DFT results

Within DFT-HSE06, HgNpO₆Pb₂ [R3] is found to have a computed minimum vertical gap between the valence and conduction bands of 3.00 eV.
C₁₀H₁₄Cl₂CoN₂O₂ [P-1] was studied in DFT-HSE06, where its computed minimum vertical gap between the valence and conduction bands equals 4.34 eV.
Within DFT-HSE06, Ba₃LiO₉Ru₂ [Cmcm] is found to have a computed minimum vertical gap between the valence and conduction bands of 0.70 eV.
SrSnI4 [C2/m] was studied in DFT-HSE06, where its computed minimum vertical gap between the valence and conduction bands equals 2.97 eV, its computed E_gap with SO coupling equals 2.68 eV and its computed direct gap Eg,dir with spin-orbit coupling included equals 2.80 eV.
Within DFT-HSE06, Rb₂SrTe₄U [P2/m] is found to have a computed minimum vertical gap between the valence and conduction bands of 1.83 eV.
C₁₂H₁₆AgClN₄O₆ [P-42₁c] was studied in DFT-HSE06, where its computed minimum vertical gap between the valence and conduction bands equals 6.66 eV and its computed E_gap with SO coupling equals 6.59 eV.
F₅KMgTl₂ [Immm] was studied in DFT-HSE06, where its computed minimum vertical gap between the valence and conduction bands equals 4.57 eV, its computed E_gap with SO coupling equals 4.27 eV and its computed direct gap Eg,dir with spin-orbit coupling included equals 4.42 eV.
Within DFT-HSE06, C₁₈H₁₅AgN₄O₄ [P-1] is found to have a computed minimum vertical gap between the valence and conduction bands of 4.33 eV and a computed E_gap with SO coupling of 4.24 eV.